DFT results

Crystal & Space group & System & Method & Energy relative to the unstrained cell [meV/atom] & Mean in-plane stress, positive in tension [GPa] \\
\hline
nickel boride (Ni4B3) & Pnma & (010)-plane biaxial strain: +1.6%, cell clamped out of plane & PET-OMAD-S (machine-learned potential) & 7.096 & 8.332 \\
ordered Mg0.5Zn0.5Se & P3m1 & biaxially strained by +0.8% in the (0001) plane & PET-MAD-S 1.6 (machine-learned potential) & 0.961 & 0.774 \\